Ca1 Mg2 Sb2 in P-3m1 / PBE / lattice parameter a 4.689 Å / length of lattice vector c 7.583 Å / mass density 3.821 g cm⁻³ / ⟨dNN⟩ 2.951 Å / minimum first-shell distance around Ca 3.279 Å / first-shell Ca bond distance (max.) 3.279 Å [measured: a = 4.66, c = 7.58 Å (Al2CaSi2 type, X-ray diffraction), density = 3.95 g/cm³ (Al2CaSi2 type, direct density measurement)]
Mg1 S2 Se1 Zn2 in Imm2 / PBEsol (remark: without LO-TO splitting) / highest optical phonon frequency at Γ 344 cm⁻¹
ZrO2 in I41/amd, on the lattice of TiO2 / PBE / CBM effective mass 0.48 mₑ
thallium bismuth sulfide in R-3m, -0.75% equibiaxial strain in (0001) / PBE / out-of-plane strain normal to (0001) 0.720 %